Computed values

Calculations on the reaction Hf(NMe2)4 → C8H23HfN4* + H* (by C-H scission; Hf(NMe2)4 = tetrakis(dimethylamido)hafnium) at a full inhibitor layer of 1,3-diisopropylimidazol-2-ylidene (bound by IiPr → C9H15N2* + ½ H2; 1.9 per nm²), less one molecule per cell, on clean Ru(0001) (1.57 nm² cell, gas at 10 Pa) with transition-state theory on optB88-vdW//r2SCAN+rVV10 (remark: not checked against measurements; from a constrained structure, not a true saddle; the top may be a constrained point on the way into the layer; with estimated vibrations) yield a log10 of the rate constant of the reaction from the adsorbed state in s⁻¹ (250 °C) of 5.9, a log10 of the reverse rate constant in s⁻¹ (250 °C) of 6.0 and a log10 of the reaction probability per collision (250 °C) of -1.6.
Calculations on the reaction Hf(OtBu)4 → Hf(OtBu)3* + OtBu* (Hf(OtBu)4 = tetrakis(tert-butoxo)hafnium) at a full inhibitor layer of butanethiol (bound by BuSH → C4H9S* + ½ H2; 6.1 per nm²) on bare W(110) (1.48 nm² cell, gas at 10 Pa) with transition-state theory on rev-vdW-DF2//r2SCAN+rVV10 (remark: not checked against measurements; a surface atom is drawn up, over an unknown barrier; from a constrained structure, not a true saddle; with estimated vibrations) yield a log10 of the rate constant of the reaction from the adsorbed state in s⁻¹ (250 °C) of -88.6.
With transition-state theory on rev-vdW-DF2//r2SCAN+rVV10, we obtain for the reaction MoO2Br* + H2 → MoHOBr(OH)* on N-MoO2Br* on AlN(0001) (surface Al terminated by 75% NH2 and 25% NH3), formed by reaction of MoO2Br2 with N-H* and elimination of HBr (1.00 nm² cell, gas at 10 Pa) (remark: not checked against measurements; the adsorbed and transition states count from slightly different forms of the surface; the polar slab has an unscreened field; the precursor's own reaction is doubtful; the reference surface relaxed to a lower form; with estimated vibrations) a log10 of the rate constant of the reaction from the adsorbed state in s⁻¹ (250 °C) of -3.2.
Calculations on the reaction MoO2Cl2 → MoO2Cl* + Cl* at a full inhibitor layer of (dimethylamino)trimethylsilane (bound by SiMe3(NMe2) → SiC5H14N* + ½ H2; 1.9 per nm²) on clean c-TaN(100), distorted (1.54 nm² cell, gas at 10 Pa) with transition-state theory on rev-vdW-DF2//r2SCAN+rVV10 (remark: not checked against measurements; an unconfirmed saddle; its electronic state is in doubt; the ideal slab's distortion is peculiar to this cell; with estimated vibrations) yield a log10 of the rate constant of the reaction from the adsorbed state in s⁻¹ (400 °C) of 10.9, a log10 of the reverse rate constant in s⁻¹ (400 °C) of 10.3 and a log10 of the forward rate per site in s⁻¹, ignoring the reverse reaction (400 °C) of 4.2.
With transition-state theory on optB88-vdW//r2SCAN+rVV10, we obtain for the reaction [C2HN3]H* + RuO4 → [C2HN3]ORuO2(OH)* at a full inhibitor layer of 1,2,4-triazole (bound by triazole → C2H2N3* + ½ H2; 5.4 per nm²) on clean Cu(111) (1.48 nm² cell, gas at 10 Pa) (remark: not checked against measurements; from a constrained structure, not a true saddle; with estimated vibrations) a log10 of the rate constant of the reaction from the adsorbed state in s⁻¹ (250 °C) of -0.8.
Calculations on the reaction Co(C5H5)* + H2 → CoH(C5H5)* + H* (with that H on an atom that held the fragment) on amorphous Al2O3 at 7.2 OH·nm⁻² bearing the O-Co(C5H5)* species left when Cp2Co reacts with O-H* and gives off C5H6 (1.11 nm² cell, gas at 10 Pa) with transition-state theory on HSE06-D3(BJ)//r2SCAN+rVV10 (remark: not checked against measurements; includes a rearrangement of the surface; one patch of a glass that a learned potential made; the precursor's own reaction is doubtful; the reference surface isn't in its lowest form; the slab has a lower form; with estimated vibrations) yield a log10 of the rate constant of the reaction from the adsorbed state in s⁻¹ (250 °C) of 9.7.
Calculations on the reaction F* + MoOCl4 → MoOFCl4* (bound by one of its O in the place of that F) on amorphous SiO2 with a surface F density of 4.1 nm⁻² (1.45 nm² cell, gas at 10 Pa) with transition-state theory on ωB97M-V//r2SCAN+rVV10 (remark: r2SCAN+rVV10 missed its lab check on sticking probabilities; one patch of a glass that a learned potential made; the slab has a lower form; with estimated vibrations) yield a log10 of the rate constant of the reaction from the adsorbed state in s⁻¹ (250 °C) of -4.5.
With transition-state theory on ωB97M-V//r2SCAN+rVV10, we obtain for the reaction Si-H* + Hf(MeCp)2Me(OMe) → Si-OMe* + HfH(MeCp)2Me (Hf(MeCp)2Me(OMe) = methoxo(methyl)bis(methylcyclopentadienyl)hafnium) on H-terminated Si(100)-(2×1), one H per surface dimer atom (1.18 nm² cell, gas at 10 Pa) (remark: r2SCAN+rVV10 missed its lab check on sticking probabilities; a higher saddle may lie on the way; an unconfirmed saddle; from a constrained structure, not a true saddle) a log10 of the rate constant of the reaction from the adsorbed state in s⁻¹ (250 °C) of -2.4.
With transition-state theory on rev-vdW-DF2//r2SCAN+rVV10, we obtain for the reaction O-H* + Hf(NMe2)4 → O-Hf(NMe2)3* + HNMe2 (Hf(NMe2)4 = tetrakis(dimethylamido)hafnium) at a full inhibitor layer of 1,2-ethanedithiol (bound by ethanedithiol + OH* → C2H5S2* + H2O; 3.3 per nm²) on OH-terminated amorphous HfO2 (6.7 OH nm⁻²) (1.19 nm² cell, gas at 10 Pa) (remark: not checked against measurements; from a constrained structure, not a true saddle; one patch of a glass that a learned potential made; with estimated vibrations) a log10 of the rate constant of the reaction from the adsorbed state in s⁻¹ (250 °C) of -5.4.
Calculations on the reaction [C2H3O2]* + MoO2Cl2 → Cl* + [C2H3O2]MoO2Cl* at a full inhibitor layer of acetic acid (bound by AcOH + OH* → C2H3O2* + H2O; 4.1 per nm²), less one molecule per cell, on a-MoO3 surface (4.1 OH nm⁻²) representing the native oxide of molybdenum (1.46 nm² cell, gas at 10 Pa) with transition-state theory on optB88-vdW//r2SCAN+rVV10 (remark: not checked against measurements; a structure isn't fully relaxed; from a constrained structure, not a true saddle; one patch of a glass that a learned potential made; the reference layer relaxed to a lower form; with estimated vibrations) yield a log10 of the rate constant of the reaction from the adsorbed state in s⁻¹ (400 °C) of 8.8.
With transition-state theory on optB88-vdW//r2SCAN+rVV10, we obtain for the reaction RuCp2 → Ru(C5H5)* + C5H5* (RuCp2 = bis(cyclopentadienyl)ruthenium) on clean Co(0001) (0.84 nm² cell, gas at 10 Pa) (remark: r2SCAN+rVV10 missed its lab check on sticking probabilities; a higher saddle may lie on the way; crowded by its periodic images; the adsorbed molecule has a nearly broken bond) a log10 of the rate constant of the reaction from the adsorbed state in s⁻¹ (250 °C) of 4.5.
With transition-state theory on optB88-vdW//r2SCAN+rVV10, we obtain for the reaction Mo(CO)6 → Mo(CO)5* + CO* at a full inhibitor layer of octylphosphonic acid (bound by OctPO3H2 → PC8H18O3* + ½ H2; 5.0 per nm²), less one molecule per cell, on clean TiN(100) surface (1.78 nm² cell, gas at 10 Pa) (remark: not checked against measurements; a surface atom is drawn up, over an unknown barrier; from a constrained structure, not a true saddle; its electronic state is in doubt; with estimated vibrations) a log10 of the rate constant of the reaction from the adsorbed state in s⁻¹ (250 °C) of -55.9.
Calculations on the reaction Mo(C6H6)* + H2 → MoH(C6H6)* + H* (with that H on an atom that held the fragment) on amorphous WO3 with 4.1 OH per nm² (a model of tungsten's native oxide), carrying the product of Mo(C6H6)2 → Mo(C6H6)* + C6H6 (1.46 nm² cell, gas at 10 Pa) with transition-state theory on rev-vdW-DF2//r2SCAN+rVV10 (remark: not checked against measurements; a higher saddle may lie on the way; a lower path may exist; a spin crossing wasn't calculated; its electronic state is in doubt; one patch of a glass that a learned potential made; the precursor's own reaction is doubtful; with estimated vibrations) yield a log10 of the rate constant of the reaction from the adsorbed state in s⁻¹ (250 °C) of 5.7.
With transition-state theory on optB88-vdW//r2SCAN+rVV10, we obtain for the reaction O-H* + Hf(NMe2)4 → O-Hf(NMe2)3* + HNMe2 (Hf(NMe2)4 = tetrakis(dimethylamido)hafnium) at a full inhibitor layer of butylphosphonic acid (bound by BuPO3H2 → PC4H10O3* + H*; 2.8 per nm²) on wurtzite-structure (B4) CoO(0001) with 5.7 bridging OH per nm², standing in for the native oxide of cobalt (1.40 nm² cell, gas at 10 Pa) (remark: not checked against measurements; a surface atom is drawn up, over an unknown barrier; an unconfirmed saddle; other bonds change too; the true top may be higher; this method nearly closes the oxide's gap; with estimated vibrations) a log10 of the rate constant of the reaction from the adsorbed state in s⁻¹ (250 °C) of 11.2.
Calculations on the reaction O-H* + RuO4 → O-RuO3(OH)* on hydroxylated (0001) surface of hexagonal La2O3 with 10.0 OH groups per nm² (1.20 nm² cell, gas at 10 Pa) with transition-state theory on rev-vdW-DF2//r2SCAN+rVV10 (remark: this method missed its lab check on sticking probabilities; an electron probably moves on adsorption; its electronic state is in doubt; the slab has a lower form; the surface has many forms, and lower ones may exist; with estimated vibrations) yield a log10 of the rate constant of the reaction from the adsorbed state in s⁻¹ (250 °C) of 7.8.
Calculations on the reaction N-H* + HfCp(NMe2)3 → N-Hf(C5H5)(NMe2)2* + HNMe2 (HfCp(NMe2)3 = (cyclopentadienyl)tris(dimethylamido)hafnium) on β-Si3N4(0001) with 6.0 Cl and 6.0 NH per nm² (1.50 nm² cell, gas at 10 Pa) with transition-state theory on ωB97M-V//r2SCAN+rVV10 (remark: r2SCAN+rVV10 missed its lab check on sticking probabilities; a higher saddle may lie on the way; an unconfirmed saddle; an upper limit; with estimated vibrations) yield a log10 of the rate constant of the reaction from the adsorbed state in s⁻¹ (250 °C) of -24.0.